| Crystal | Space group | Theory | Plasma frequency [eV] | Rms Fermi velocity [×10⁵ m/s] | Resistivity times mean free path [×10⁻¹⁶ Ω m²] | Lowest plasma frequency [eV] | Highest plasma frequency [eV] | Resistivity times mean free path along best axis [×10⁻¹⁶ Ω m²] |
|---|---|---|---|---|---|---|---|---|
| Hf4BTe5 | C2/m | r2SCAN+rVV10 | 2.42 | 4.11 | 36.2 | 1.57 | 3.25 | 20.9 |